Calculated properties

Task: estimate the PBEsol ΔSCF on r2SCAN+rVV10 geometries result for a surface Ti atom (bonded to 5 O, and to N of the adsorbate; 0.8 Å below the adsorbate-free surface's top heavy atom) beside intact adsorbed aniline on clean (101) face of TiO$_{2}$ in the anatase structure (at a coverage of 0.86/nm²) (remark: its calibration, in a metal, may not carry over; less sure, as electrons probably drifted into a level that the hole pulls down; less sure for a transition metal in a compound).
Answer: binding energy E$_{b}$ of the titanium 2p3/2 level with respect to the vacuum level of the surface without adsorbates (calibrated to one measured line) 462.85 eV

Q: What does PBEsol ΔSCF on r2SCAN+rVV10 geometries give for a surface Ti atom (bonded to 5 N, and to O of the adsorbate; level with the adsorbate-free surface's top heavy atom; one of 3 alike) beside the adsorbed product of the step Ti(OiPr)4 → Ti(OiPr)3* + OiPr* on bare TiN(100) (coverage 0.86 per nm²) (remark: its lab check passed, but had no case like this; not fully relaxed in its magnetic state; its calibration, in a metal, may not carry over; the product may have lower forms)?
A: The E$_{B}$(Ti 2p3/2) (E$_{F}$ = 0, calibrated to one experimental line) is 454.96 eV.

Task: estimate the PBEsol ΔSCF on r2SCAN+rVV10 geometries result for a surface Ti atom (bonded to 8 Si, and to S of the adsorbate; 0.1 Å below the adsorbate-free surface's top heavy atom) beside reacted SF4 (split into S (on Si and Ti), 3 × F (on Ti) and F (on Si and Ti)) on clean (001)-oriented C54 TiSi$_{2}$ surface (at a coverage of 0.64/nm²) (remark: its lab check passed, but had no case like this; the thin slab distorts; the surface is metastable, as it has a lower form; its calibration, in a metal, may not carry over; other products may be lower).
Answer: E$_{B}$(Ti 2p3/2) (E$_{F}$ = 0, calibrated to one experimental line) 453.77 eV